Computed values

Crystal, Symmetry, Case, Functional, Remark, Result
amorphous In-Ga-Zn oxide (In:Ga:Zn = 3:1:1), -, "O atom (neighbours Zn at 1.92 Å (which has 4 O), Zn at 1.97 Å (5 O), Zn at 1.98 Å (5 O), In at 2.13 Å (6 O)), defect-free, quenched sample 3, rearranged to a lower form, 1 eV broadening, energy scale calibrated to ZnO's measured peak", r²SCAN with half a core hole, not checked against measurements; a learned potential made the glass, O K-edge XAS peak cross-section (1st of 2 peaks) 1.32 Mb; O K-edge XAS peak cross-section (peak 2 of 2) 0.92 Mb
"H2S adsorbed on fluorinated MgO(111), with 13.1 bridging F per nm²", -, "non-dissociative adsorption, θ = 1.09 nm⁻²", r²SCAN+rVV10, -, "surface deformation energy 0.00 eV; adsorbate deformation energy 0.00 eV; interaction energy (E_int) of the distorted fragments, adsorbate and surface -0.14 eV; Ec^nl contribution to E_ads -0.09 eV; ΔZPE of adsorption 0.03 eV; highest harmonic ν̃ of the adsorbate 2710 1/cm"
quartz (SiO₂), P3₂21, "Siᵢ defect, total spin moment of 1 μB in the +3 charge state and 0 μB in the +2 charge state", DFT-HSE06, "one charge is never the lowest (negative U); an unsure charge correction; such barriers missed their lab check, and real ones can be far lower", "classical activation energy for hole capture at charge +2, from the CC diagram 0.02 eV; non-radiative hole-capture barrier by Marcus theory, starting from charge state +2 0.01 eV"
amorphous Al₂O₃ surface bearing 7.2 OH groups per nm², -, "dicarbonyl(methylcyclopentadienyl)(nitrosyl)molybdenum adsorbed on a full inhibitor layer of bis(dimethylamino)dimethylsilane (bound by SiMe2(NMe2)2 + H* → SiC4H12N* + C2H7N; 1.8 per nm²), less one molecule per cell,, supercell area of 1.11 nm²", r²SCAN+rVV10, one patch of a glass that a learned potential made; the slab has a lower form, "closest O···Al contact, O of the molecule to Al of the surface 2.09 Å; precursor Mo height relative to the top of the undisturbed layer (highest heavy atom) 0.0 Å; q_Bader of the adsorbed molecule -0.03 e"